* CsCdAs (space group P4/nmm): r²SCAN calculated smallest direct gap 0.560 eV
* Bi2S2Se (space group Immm): LDA formation energy -0.4 eV per atom
* HfTi3C4 (space group Cmmm), on the lattice of NbTi3C4: HSE density of states within about 0.2 eV of the Fermi level 0.096 states/eV per atom
* ZrTi2AlB (space group P4/mmm): LDA density of states within about 0.2 eV of the Fermi level 0.624 states/eV per atom